DFT results

DFT (r2SCAN) run on NZP-type SrZr4(PO4)6 finished: energy of formation = -3.03 eV per atom
DFT (PBE) run on KYF4 (P4/mmm), no spin finished: energy of formation = -3.69 eV per atom
hybrid DFT (HSE06) run on YH2BO4 (Fdd2) finished: energy of formation = -2.39 eV per atom
DFT (r2SCAN) run on Ba2Cd(BO3)2 (R-3m) finished: energy of formation = -2.69 eV per atom
DFT (r2SCAN) run on LaCu3Ga4O12 (C2/m) finished: energy of formation = -1.73 eV per atom
DFT (PBE) run on Ta2Nb2B3C (Cmcm) finished: energy of formation = -0.73 eV per atom
DFT (r2SCAN) run on CrUS3 (Pnma) finished: energy of formation = -1.50 eV per atom
DFT (r2SCAN) run on Ti2Fe3Ni (P6_3/mmc) finished: energy of formation = -0.21 eV per atom
DFT (r2SCAN) run on Na2IrO4 (C2/c) finished: energy of formation = -1.28 eV per atom
DFT (r2SCAN) run on NaCu2F6 (P4_1) finished: energy of formation = -2.02 eV per atom
r2SCAN+rVV10 run on AgF2 (Cmce) finished: energy of formation = -1.34 eV per atom [lab value: AgF2 (Pbca): formation enthalpy -365.44 kJ/mol, or -1.2625 eV/atom]
DFT (PBE) run on radium sulfide (Fm-3m) finished: energy of formation = -1.96 eV per atom
DFT (r2SCAN) run on NaReGe4 (I4/mcm) finished: energy of formation = 0.07 eV per atom
DFT (PBE) run on Zr4GeTe2 (I4/mcm) finished: energy of formation = -0.77 eV per atom
DFT (r2SCAN) run on Y2Pt3Si2 (Pbam) finished: energy of formation = -1.30 eV per atom
DFT (PBE) run on NbIr (P4/mmm) finished: energy of formation = -0.54 eV per atom
DFT (r2SCAN) run on ZrCrH8 (I-4) finished: energy of formation = -0.07 eV per atom
DFT (PBE) run on GaSBr (P6_3) finished: energy of formation = -0.78 eV per atom
DFT (r2SCAN) run on ZnMo6S8 (P1) finished: energy of formation = -0.80 eV per atom
DFT (r2SCAN) run on La2Ni17 (R-3m) finished: energy of formation = -0.12 eV per atom
r2SCAN+U run on FeF2 (C2/m) finished: energy of formation = -2.49 eV per atom [lab value: FeF2 (P42/mnm): formation enthalpy -711.3 kJ/mol (298 K)]
DFT (PBE) run on ErV2Ga4 (I4/mmm) finished: energy of formation = -0.40 eV per atom
DFT (r2SCAN) run on Ca2HgPb (Fm-3m) finished: energy of formation = -0.71 eV per atom
DFT (r2SCAN) run on Na2CrOsO6 (R-3) finished: energy of formation = -1.72 eV per atom
r2SCAN+U+rVV10 run on RbBa2Cr2F11 (I4/mmm) finished: energy of formation = -3.55 eV per atom
DFT (PBE) run on CsRbAu2 (Amm2) finished: energy of formation = -0.31 eV per atom
DFT (r2SCAN) run on Co2NiGa martensite finished: energy of formation = -0.11 eV per atom
DFT (r2SCAN) run on SrZnGe (P-6m2) finished: energy of formation = -0.61 eV per atom
r2SCAN+U run on LiCdWF8 (I-4) finished: energy of formation = -2.79 eV per atom
DFT (PBE) run on Li3Tm (Fm-3m) finished: energy of formation = 0.23 eV per atom
r2SCAN+rVV10 run on TlAuCl2 (Pnma) finished: energy of formation = -0.77 eV per atom
rev-vdW-DF2 run on Cd2TeSe (R3m) finished: energy of formation = -0.46 eV per atom